Calculated properties

compound & case & theory & remark & result \\
\hline
amorphous HfO2 film on a monolayer of WS2 & mean line of the regular Hf atoms inside the amorphous HfO2 in a stack & r2SCAN ΔSCF on HSE06+D3(BJ) geometries & one small model of the interface & difference of the Hf 4f binding energy from that of gaseous HfF4 (the solid's counted from the valence band maximum of monolayer WS2, and the gas's from the vacuum level) -10.00 eV \\
amorphous HfO2 capacitor with Ti3AlC(001) electrodes & Hf atom (bonded to 5 O at 2.01 to 2.27 Å and 1 Al at 3.02 Å; 2.6 Å into the amorphous HfO2 from the electrode's outer plane) in a stack & LAK ΔSCF on r2SCAN geometries & atoms' shifts narrowly missed their lab check; one small model of the interface; the stack's own moments are left out; a final state screened by an electron from the metal, up to 1 eV under the poorly screened one; the oxide's binding energies are probably too high & difference of the Hf 4f binding energy from that of gaseous HfF4 (the solid's counted from the Fermi level, and the gas's from the vacuum level) -8.60 eV \\
W(110)/a-HfO2/W(110) & Hf atom (bonded to 5 O at 2.05 to 2.17 Å and 1 W at 3.32 Å; 2.7 Å into the amorphous HfO2 from the electrode's outer plane) in a stack & r2SCAN ΔSCF & atoms' shifts narrowly missed their lab check; one small model of the interface; the stack has a lower, rebuilt form; a final state screened by an electron from the metal, up to 1 eV under the poorly screened one; the oxide's binding energies are probably too high & difference of the Hf 4f binding energy from that of gaseous HfF4 (the solid's counted from the Fermi level, and the gas's from the vacuum level) -9.06 eV \\
amorphous HfO2 between TiN(001) electrodes with 5.2 more O per nm² & Hf atom (bonded to 7 O at 2.09 to 2.23 Å and 1 N at 2.66 Å; 2.6 Å into the amorphous HfO2 from the electrode's outer plane) in a stack & PBEsol ΔSCF on r2SCAN geometries & atoms' shifts narrowly missed their lab check; one small model of the interface; the stack has a lower, rebuilt form; the oxide's binding energies are probably too high & difference of the Hf 4f binding energy from that of gaseous HfF4 (the solid's counted from the Fermi level, and the gas's from the vacuum level) -8.90 eV \\